Calculated properties

Compound & Symmetry & System & Method & Remark & Result \\
\hline
WMoO4 (tungsten molybdenum oxide) & - & Ru atom occupying a Mo lattice site in a sheet, 1/6 substitution & HSE06@PBE & doubtful & theoretical widest gap near the Fermi level 1.404 eV \\
Se5S4 & P1, #1 & - & DFT-LDA & doubtful & hole mass (harmonic mean over directions) 0.375 m_e \\